Calculated properties

HFeOSe [Pm] / PET-OMat-S (machine-learned potential) (remark: doubtful: it relaxed to a cell whose proportions differ from the given one's by over 8%) / shear modulus (VRH average) 11.24 GPa / Hill Young's modulus EH 29.46 GPa / Poisson's ratio from the Hill-averaged bulk and shear moduli 0.310 / longitudinal wave speed cL in a polycrystal 3.148 km s⁻¹ / polycrystalline shear wave velocity 1.651 km s⁻¹ / elastic-constant Debye temperature TD 221.5 K
Ta3W3Ru2 [Immm] / MACE-MPA-0 (machine-learned potential) / shear modulus (VRH average) 93.49 GPa / Hill Young's modulus EH 252.5 GPa / Poisson's ratio from the Hill-averaged bulk and shear moduli 0.350 / longitudinal wave speed cL in a polycrystal 4.943 km s⁻¹ / polycrystalline shear wave velocity 2.372 km s⁻¹ / elastic-constant Debye temperature TD 313.9 K
Hg2MgSeTe2 [P3m1] / PBEsol / shear modulus (VRH average) 13.12 GPa / Hill Young's modulus EH 35.63 GPa / C11 65.88 GPa / C12 35.43 GPa / C13 27.62 GPa / C33 63.09 GPa
SrPtAl2 [P2_1/m] / PET-OMat-S (machine-learned potential) / shear modulus (VRH average) 32.95 GPa / Hill Young's modulus EH 84.19 GPa / Γ-point frequency of the computational cell's topmost phonon branch 320.6 cm-1 / Poisson's ratio from the Hill-averaged bulk and shear moduli 0.277 / longitudinal wave speed cL in a polycrystal 4.135 km s⁻¹ / polycrystalline shear wave velocity 2.295 km s⁻¹